Sn3Au2Ba3(001) surface (space group Cmcm) | DFT (PBEsol) | specific surface energy 0.51 J m⁻²
LiVCl4 (space group C2/m) | r2SCAN+rVV10 | E_f -1.83 eV per atom
Nb3TiO6(3-1-21) surface (space group R-3) | r2SCAN+U+rVV10 | specific surface energy 1.36 J m⁻²
Sc3Hf2N4 (space group C2/m), (201) surface | r2SCAN meta-GGA | specific surface energy 2.00 J m⁻²